Compound	Space group	Case	Functional	Calculated largest spacing between adjacent energy levels near the Fermi level [eV]	Calculated E_LUMO − E_HOMO [eV]
GaAlSb₂	I4̄2d	boron-on-aluminum substitution, 1 in 10	DD-PBE0	1.044	1.044